Simulation summary

r2SCAN meta-GGA predicts that the point defect Se_S in 2H-MoS2 [P63/mmc] (polytype 2H, measured unit-cell dimensions, charge q = 0) has an average partial charge from Bader analysis of 3 molybdenum atoms 2.5 Å away from the defect center of 1.20 e, an average partial charge from Bader analysis of 7 sulfur atoms 3.2 Å away from the defect center of -0.63 e, an average partial charge from Bader analysis of 3 sulfur atoms 3.4 Å away from the defect center of -0.63 e, an average partial charge from Bader analysis of 2 molybdenum atoms 4.0 Å away from the defect center of 1.24 e and an average partial charge from Bader analysis of 2 sulfur atoms 4.6 Å away from the defect center of -0.62 e. r2SCAN on r2SCAN+rVV10 geometries gives a surface Mo atom (bonded to 10 Mo, and to Ru of the adsorbate; 0.1 Å above the adsorbate-free surface's top heavy atom; one of 3 alike) beside intact adsorbed Ru(EtCp)2 on bare (110)-oriented molybdenum surface (coverage 0.89 × 10¹⁴ cm⁻²) (remark: partly dissociated, with a bond stretched by over 18%) a Q_Bader of Mo (ground state) of 0.11 e, a final-state partial charge on Mo from Bader analysis, including the charge of the core hole of -0.35 e and a spread of initial-state Mo 3d5/2 binding-energy shifts over like sites (maximum minus minimum) of 0.08 eV.